Computed values

When Ta2BC (space group Cmcm) is calculated with Ziman's formula (on r²SCAN's electron-phonon coupling, with PBEsol's spin-orbit correction), the relative increase in electron-phonon resistivity with temperature at 300 K in r²SCAN (spin-orbit correction included, if any) is 0.394 % per K.

When NbThSi3 (space group P6_3/mmc, #194) is calculated with Ziman's formula (on r²SCAN's electron-phonon coupling, with PBEsol's spin-orbit correction), the relative increase in electron-phonon resistivity with temperature at 300 K in r²SCAN (spin-orbit correction included, if any) is 0.396 % per K.

When ScHf4N5 (space group I4/m) is calculated with Ziman's formula (on r²SCAN's electron-phonon coupling, with PBEsol's spin-orbit correction), the relative increase in electron-phonon resistivity with temperature at 300 K in r²SCAN (spin-orbit correction included, if any) is 0.428 % per K.

We ran Ziman's formula (on r²SCAN's electron-phonon coupling, with PBEsol's spin-orbit correction) on ZrSiPo (space group P4/nmm, #129) (spin-orbit: if heavy) and found that its relative increase in electron-phonon resistivity with temperature at 300 K in r²SCAN (spin-orbit correction included, if any) is 0.380 % per K.